bare molybdenum(110), AlCl3 adsorbed, 1.12 nm² cell by r²SCAN+rVV10 -> shortest adsorbate–surface Al–Mo distance (Al of the adsorbate, Mo of the surface) 2.58 Å, shortest adsorbate–surface Cl–Mo distance (Cl of the adsorbate, Mo of the surface) 2.59 Å, max. Δd/d$_{0}$ of the molecule's Al-Cl bonds on adsorption 19 %, net Bader charge of the adsorbed molecule -0.57 e